## CoCrS2Br2, sheet, +1% biaxial strain in its plane
DFT (PBEsol) results
remark: doubtful
density of states within about 0.2 eV of the Fermi energy: 0.236 states/eV per atom
spin polarization near the Fermi level: 23.56 %

## rhombohedral Ga₆AlN₃As₄ (R3m, rhombohedral), -1% (0001) biaxial strain
PBE+D3(BJ) results
elastic strain energy: 1.906 meV/atom
average in-plane normal stress (+ tensile, − compressive): -1.757 GPa

## In3GaSe3S, sheet, -2.4% biaxial strain in its plane
HSE06@PBE results
remark: doubtful
electron affinity: 3.8 eV

## tetragonal CaS₂ (I4/mmm, tetragonal)
r2SCAN meta-GGA results
V/N: 24 Å³/atom